First-principles data

Compound  System  Functional  Remark  (-1/-2) charge transition level above the VBM of amorphous Al₂O₃ [eV]
a-Al₂O₃/a-SiO₂ interface with a nearby oxygen vacancy  2-coordinated site (all Si) in amorphous SiO₂, 5.9 Å away from interface 1  HISS  one site in one model; one charge is only metastable; not converged with the cell's size; the same calculation in HSE06 missed its lab check  7.11